Computed values

hexagonal close-packed Ru, migration of the In_Ru–Va_Ru pair, path: the lowest for long-range travel | RPBE (remark: a rival form or path lies close; the same calculation in PBEsol missed its lab check) | lowest principal value of the saddle's elastic dipole less the ground state's orientation average (positive if it expands the crystal): 0.3 eV | middle principal value of the saddle's elastic dipole less the ground state's orientation average (positive if it expands the crystal): 1.7 eV | highest principal value of the saddle's elastic dipole less the ground state's orientation average (positive if it expands the crystal): 14.0 eV
diamond-cubic Ge [Fd-3m, no. 227], tantalum interstitial migration, path: the lowest for long-range travel, charge +1 | r2SCAN meta-GGA (remark: this method missed its lab check) | lowest principal value of the saddle's elastic dipole less the ground state's orientation average (positive if it expands the crystal): 3.2 eV | middle principal value of the saddle's elastic dipole less the ground state's orientation average (positive if it expands the crystal): 5.9 eV | highest principal value of the saddle's elastic dipole less the ground state's orientation average (positive if it expands the crystal): 12.7 eV
anatase TiO₂, fluorine interstitial migration, path: the lowest for long-range travel within one plane, charge +1 | r2SCAN meta-GGA (remark: a rival form or path lies close; not checked against measurements) | lowest principal value of the saddle's elastic dipole less the ground state's orientation average (positive if it expands the crystal): -0.1 eV | middle principal value of the saddle's elastic dipole less the ground state's orientation average (positive if it expands the crystal): 0.7 eV | highest principal value of the saddle's elastic dipole less the ground state's orientation average (positive if it expands the crystal): 3.4 eV
4H-SiC, iron interstitial migration, path: the lowest for long-range travel within one plane, charge 0 | r2SCAN meta-GGA (remark: a rival form or path lies close; the supercell may bias an open shell's anisotropy; not checked against measurements) | lowest principal value of the saddle's elastic dipole less the ground state's orientation average (positive if it expands the crystal): -2.4 eV | middle principal value of the saddle's elastic dipole less the ground state's orientation average (positive if it expands the crystal): 6.8 eV | highest principal value of the saddle's elastic dipole less the ground state's orientation average (positive if it expands the crystal): 18.1 eV
zinc-blende GaAs [F-43m], Sn migration by the vacancy mechanism, path: the lowest for long-range travel, on Ga's site, paired with a vacancy of Ga, charge -2 | DFT (PBEsol) (remark: a rival form or path lies close; the same calculation in r2SCAN missed its lab check) | lowest principal value of the saddle's elastic dipole less the ground state's orientation average (positive if it expands the crystal): -2.6 eV | middle principal value of the saddle's elastic dipole less the ground state's orientation average (positive if it expands the crystal): 0.9 eV | highest principal value of the saddle's elastic dipole less the ground state's orientation average (positive if it expands the crystal): 5.1 eV
BN [F-43m], Ru migration by the interstitial mechanism, path: the lowest for long-range travel, charge +1 | DFT (PBEsol) (remark: a rival form or path lies close; not checked against measurements) | lowest principal value of the saddle's elastic dipole less the ground state's orientation average (positive if it expands the crystal): -24.5 eV | middle principal value of the saddle's elastic dipole less the ground state's orientation average (positive if it expands the crystal): 1.2 eV | highest principal value of the saddle's elastic dipole less the ground state's orientation average (positive if it expands the crystal): 13.1 eV
corundum (Al₂O₃), nickel interstitial migration, path: the lowest for long-range travel, charge 0 | r2SCAN meta-GGA (remark: not checked against measurements) | lowest principal value of the saddle's elastic dipole less the ground state's orientation average (positive if it expands the crystal): -2.5 eV | middle principal value of the saddle's elastic dipole less the ground state's orientation average (positive if it expands the crystal): 8.3 eV | highest principal value of the saddle's elastic dipole less the ground state's orientation average (positive if it expands the crystal): 17.6 eV
hafnon (HfSiO₄), tungsten interstitial migration, path: the lowest for long-range travel along one line, charge +2 | HSE06 hybrid DFT (remark: the supercell may bias an open shell's anisotropy; not checked against measurements) | lowest principal value of the saddle's elastic dipole less the ground state's orientation average (positive if it expands the crystal): -3.5 eV | middle principal value of the saddle's elastic dipole less the ground state's orientation average (positive if it expands the crystal): 4.5 eV | highest principal value of the saddle's elastic dipole less the ground state's orientation average (positive if it expands the crystal): 11.5 eV
Rh [Fm-3m], Rh migration by the vacancy mechanism, path: a nearest-neighbour hop | RPBE (remark: the same calculation in PBEsol missed its lab check) | lowest principal value of the saddle's elastic dipole less the ground state's orientation average (positive if it expands the crystal): -0.4 eV | middle principal value of the saddle's elastic dipole less the ground state's orientation average (positive if it expands the crystal): 2.0 eV | highest principal value of the saddle's elastic dipole less the ground state's orientation average (positive if it expands the crystal): 12.4 eV
zinc-blende Si₀.₅Ge₀.₅, cobalt interstitial migration, an ordered alloy, path: the lowest for long-range travel, charge +1 | HSE06 hybrid DFT (remark: a rival form or path lies close; not checked against measurements) | lowest principal value of the saddle's elastic dipole less the ground state's orientation average (positive if it expands the crystal): 1.1 eV | middle principal value of the saddle's elastic dipole less the ground state's orientation average (positive if it expands the crystal): 1.8 eV | highest principal value of the saddle's elastic dipole less the ground state's orientation average (positive if it expands the crystal): 4.0 eV
rock-salt TiN [Fm-3m, no. 225], migration of the As_N–Va_N pair, path: the lowest for long-range travel | RPBE (remark: a rival form or path lies close; not checked against measurements) | lowest principal value of the saddle's elastic dipole less the ground state's orientation average (positive if it expands the crystal): 5.1 eV | middle principal value of the saddle's elastic dipole less the ground state's orientation average (positive if it expands the crystal): 8.1 eV | highest principal value of the saddle's elastic dipole less the ground state's orientation average (positive if it expands the crystal): 21.8 eV
zinc-blende ZnS [F-43m], F migration by the interstitial mechanism, path: the lowest for long-range travel, charge -1 | HSE06 hybrid DFT (remark: not checked against measurements) | lowest principal value of the saddle's elastic dipole less the ground state's orientation average (positive if it expands the crystal): -4.4 eV | middle principal value of the saddle's elastic dipole less the ground state's orientation average (positive if it expands the crystal): -2.4 eV | highest principal value of the saddle's elastic dipole less the ground state's orientation average (positive if it expands the crystal): 3.8 eV
diamond cubic Si [Fd-3m, no. 227], migration of the Bi_Si–Va_Si pair, path: the lowest for long-range travel, charge -1 | DFT (PBEsol) (remark: a change of spin could lower the barrier; the same calculation in r2SCAN missed its lab check) | lowest principal value of the saddle's elastic dipole less the ground state's orientation average (positive if it expands the crystal): -12.0 eV | middle principal value of the saddle's elastic dipole less the ground state's orientation average (positive if it expands the crystal): -7.2 eV | highest principal value of the saddle's elastic dipole less the ground state's orientation average (positive if it expands the crystal): 0.9 eV
face-centered cubic Au, oxygen interstitial migration, path: the lowest for long-range travel | DFT (PBEsol) (remark: this method missed its lab check) | lowest principal value of the saddle's elastic dipole less the ground state's orientation average (positive if it expands the crystal): -1.6 eV | middle principal value of the saddle's elastic dipole less the ground state's orientation average (positive if it expands the crystal): 0.8 eV | highest principal value of the saddle's elastic dipole less the ground state's orientation average (positive if it expands the crystal): 0.8 eV
wurtzite AlN [P6₃mc, no. 186], migration of the Fe_Al–Va_Al pair, path: the lowest for long-range travel within one plane, charge -3 | r2SCAN meta-GGA (remark: a rival form or path lies close; the supercell may bias an open shell's anisotropy; not checked against measurements) | lowest principal value of the saddle's elastic dipole less the ground state's orientation average (positive if it expands the crystal): -15.2 eV | middle principal value of the saddle's elastic dipole less the ground state's orientation average (positive if it expands the crystal): -1.6 eV | highest principal value of the saddle's elastic dipole less the ground state's orientation average (positive if it expands the crystal): 3.9 eV
bixbyite In₂O₃ [Ia-3, no. 206], zinc interstitial migration, path: the lowest for long-range travel, charge +2 | r2SCAN meta-GGA (remark: not checked against measurements) | lowest principal value of the saddle's elastic dipole less the ground state's orientation average (positive if it expands the crystal): -1.0 eV | middle principal value of the saddle's elastic dipole less the ground state's orientation average (positive if it expands the crystal): 8.5 eV | highest principal value of the saddle's elastic dipole less the ground state's orientation average (positive if it expands the crystal): 10.5 eV
Nb [Im-3m], Ag migration by the vacancy mechanism, path: the lowest for long-range travel, on Nb's site, paired with a vacancy of Nb | DFT (PBEsol) (remark: a rival form or path lies close; this method missed its lab check) | lowest principal value of the saddle's elastic dipole less the ground state's orientation average (positive if it expands the crystal): -3.9 eV | middle principal value of the saddle's elastic dipole less the ground state's orientation average (positive if it expands the crystal): 3.6 eV | highest principal value of the saddle's elastic dipole less the ground state's orientation average (positive if it expands the crystal): 3.6 eV
B1 MgO, migration of the Ga_Mg–Va_Mg pair, path: the lowest for long-range travel, charge -1 | DFT (PBEsol) (remark: a rival form or path lies close; not checked against measurements) | lowest principal value of the saddle's elastic dipole less the ground state's orientation average (positive if it expands the crystal): -2.3 eV | middle principal value of the saddle's elastic dipole less the ground state's orientation average (positive if it expands the crystal): 0.1 eV | highest principal value of the saddle's elastic dipole less the ground state's orientation average (positive if it expands the crystal): 13.9 eV
monoclinic HfO₂, arsenic interstitial migration, path: the lowest for long-range travel along one line, charge +3 | r2SCAN meta-GGA (remark: not checked against measurements) | lowest principal value of the saddle's elastic dipole less the ground state's orientation average (positive if it expands the crystal): 1.8 eV | middle principal value of the saddle's elastic dipole less the ground state's orientation average (positive if it expands the crystal): 5.6 eV | highest principal value of the saddle's elastic dipole less the ground state's orientation average (positive if it expands the crystal): 8.8 eV
3C-Ag, migration of the Pd_Ag–Va_Ag pair, path: the lowest for long-range travel | r2SCAN meta-GGA (remark: a rival form or path lies close; the same calculation in PBEsol missed its lab check) | lowest principal value of the saddle's elastic dipole less the ground state's orientation average (positive if it expands the crystal): 0.3 eV | middle principal value of the saddle's elastic dipole less the ground state's orientation average (positive if it expands the crystal): 0.3 eV | highest principal value of the saddle's elastic dipole less the ground state's orientation average (positive if it expands the crystal): 5.9 eV
zinc-blende GaP [F-43m, no. 216], nitrogen interstitial migration, path: the lowest for long-range travel, charge 0 | r2SCAN meta-GGA (remark: not checked against measurements) | lowest principal value of the saddle's elastic dipole less the ground state's orientation average (positive if it expands the crystal): -4.8 eV | middle principal value of the saddle's elastic dipole less the ground state's orientation average (positive if it expands the crystal): -1.8 eV | highest principal value of the saddle's elastic dipole less the ground state's orientation average (positive if it expands the crystal): 5.3 eV
rock-salt ZrN [Fm-3m], P migration by the vacancy mechanism, path: the lowest for long-range travel, on N's site, paired with a vacancy of N | r2SCAN meta-GGA (remark: not checked against measurements) | lowest principal value of the saddle's elastic dipole less the ground state's orientation average (positive if it expands the crystal): -12.9 eV | middle principal value of the saddle's elastic dipole less the ground state's orientation average (positive if it expands the crystal): 1.9 eV | highest principal value of the saddle's elastic dipole less the ground state's orientation average (positive if it expands the crystal): 29.5 eV
zircon-type ZrSiO₄, hydrogen interstitial migration, path: the lowest for long-range travel along one line, charge +1 | DFT (PBEsol) (remark: not checked against measurements) | lowest principal value of the saddle's elastic dipole less the ground state's orientation average (positive if it expands the crystal): -1.0 eV | middle principal value of the saddle's elastic dipole less the ground state's orientation average (positive if it expands the crystal): -0.2 eV | highest principal value of the saddle's elastic dipole less the ground state's orientation average (positive if it expands the crystal): 2.3 eV
Mo [Im-3m], C migration by the interstitial mechanism, path: the lowest for long-range travel | r2SCAN meta-GGA (remark: the same calculation in PBEsol missed its lab check) | lowest principal value of the saddle's elastic dipole less the ground state's orientation average (positive if it expands the crystal): -7.7 eV | middle principal value of the saddle's elastic dipole less the ground state's orientation average (positive if it expands the crystal): 6.4 eV | highest principal value of the saddle's elastic dipole less the ground state's orientation average (positive if it expands the crystal): 6.4 eV